DFT results

Crystal; Symmetry; Functional; Result
SrAu₂P; I4̄m2; r2SCAN meta-GGA; "spectral reflectance R(λ) at 450 nm 50 %; spectral reflectance R(λ) at 550 nm 31 %; spectral reflectance R(λ) at 633 nm 29 %; spectral reflectance R(λ) at 650 nm 29 %"
Ti₄W₂Ge₃C₃; C2/c; r2SCAN meta-GGA; "average atomic basin volume of titanium from Bader analysis 9.1 Å^3; average atomic basin volume of tungsten from Bader analysis 14.2 Å^3; average atomic basin volume of germanium from Bader analysis 19.7 Å^3; average atomic basin volume of carbon from Bader analysis 11.5 Å^3"
RaRu₂Xe₅F₂₂; Fmmm; r2SCAN meta-GGA; "average atomic basin volume of radium from Bader analysis 26.0 Å^3; average atomic basin volume of ruthenium from Bader analysis 9.3 Å^3; average atomic basin volume of xenon from Bader analysis 34.3 Å^3; average atomic basin volume of fluorine from Bader analysis 16.0 Å^3"
SrAu₂ZnGe; Imm2; r2SCAN meta-GGA; "spectral reflectance R(λ) at 450 nm 62 %; spectral reflectance R(λ) at 550 nm 65 %; spectral reflectance R(λ) at 633 nm 59 %; spectral reflectance R(λ) at 650 nm 58 %"
MnPaNSe₂; P4/nmm; r2SCAN meta-GGA; Mn-site μ_spin magnitude (incl. SOC) 4.35 μB
La₃Ir₂Zn₃; Cmcm; r2SCAN meta-GGA; "5d orbital population per La atom (occupied states) 2.4; occupied La 5d band center relative to the Fermi level -2.27 eV; 4f orbital population per La atom (occupied states) 0.2; occupied La 4f band center relative to the Fermi level -1.65 eV; 5d orbital population per Ir atom (occupied states) 8.3; occupied Ir 5d band center relative to the Fermi level -2.37 eV"
AgPd₂AuO₄; P2/m; r2SCAN meta-GGA; "spectral reflectance R(λ) at 450 nm 31 %; spectral reflectance R(λ) at 550 nm 38 %; spectral reflectance R(λ) at 633 nm 45 %; spectral reflectance R(λ) at 650 nm 45 %"
ordered YAgTe₀.₅Se₁.₅; Cm; r²SCAN+rVV10; "second-order elastic constant C44 27.1 GPa; second-order elastic constant C55 30.5 GPa; second-order elastic constant C66 22.3 GPa; second-order elastic constant C15 -0.6 GPa; second-order elastic constant C25 -0.2 GPa; second-order elastic constant C35 0.1 GPa"